DFT results

crystal & symmetry & functional & formation enthalpy [eV per atom] & measured \\
\hline
BaMg₇Zn₂₄O₃₂ & P1, No. 1 & r2SCANh & -1.9 & - \\
Mg₈Ge₇CAs₁₂P₄ & P1, No. 1 & r2SCANh & -0.3 & - \\
HgWO₄ & C2/c, No. 15 & r2SCAN+rVV10 & -1.7 & formation enthalpy -937 kJ/mol, or -1.62 eV/atom (298 K) \\
YVO3 & Pnma & r2SCAN+rVV10 & -3.4 & - \\
Mg₃Zn₁₂SiSe₁₆ & I4̄m2, No. 119 & r2SCANh & -0.9 & - \\
ScCoAl₅ & P4/mmm, No. 123 & r2SCAN meta-GGA & -0.5 & - \\
InAsTe3 & P21/m & optB86b-vdW & -0.1 & - \\
Er₅P₄S & I4/m, No. 87 & r2SCAN meta-GGA & -2.0 & - \\